DFT results

| Formula | Symmetry | Theory | Result |
|---|---|---|---|
| Pt12Fe3Mn | P4/mmm, No. 123 | DFT-r2SCAN | N(EF) including spin-orbit coupling 0.79 per eV per atom; SOC-corrected cohesive energy 5.26 eV/atom |
| Cu3La2Si | Fmmm, No. 69 | DFT-r2SCAN | density of states at the Fermi level 0.65 per eV per atom |